interstitial H near the interface of SiO2 on Si0.75Ge0.25(001) strained to Si (1.0 Å into the amorphous SiO2 from interface 2, bonded to 1 O at charge +1, bonded to 1 Si at charge -1) was studied in r2SCAN (remark: one site in one model; the same calculation in HSE06 missed its lab check), where its thermodynamic charge-state transition energy (+1/-1) from the valence band top of Si0.75Ge0.25 equals 0.39 eV.